Q: What does r2SCAN on HSE06 geometries give for rhodium at the silicon position in zinc blende SiC (3C polytype, charge 0, spin 1/2, about C3v symmetry, nucleus: C with 3 Si at 1.86 Å and 1 Rh at 2.03 Å, 2.03 Å from the atom with the most spin) (remark: in a test radical the isotropic part was over 25% off the all-electron value)?
A: The isotropic ¹³C hyperfine coupling constant is 26.7 MHz and the dipolar part of the ¹³C hyperfine interaction, (A∥ − A_iso)/2 is 16.5 MHz.

Task: estimate the DD-PBE0 on HSE06 geometries result for the nitrogen-oxygen pair (N_C–O_C) in C (Fd-3m) (charge 0, spin 1/2, about Cs symmetry, nucleus: C with 4 C at 1.49 to 1.55 Å, 1.49 Å from the atom with the most spin).
Answer: isotropic ¹³C hyperfine coupling constant -20.9 MHz, dipolar part of the ¹³C hyperfine interaction, (A∥ − A_iso)/2 0.95 MHz and net spin within the atom's Voronoi cell -0.005 electrons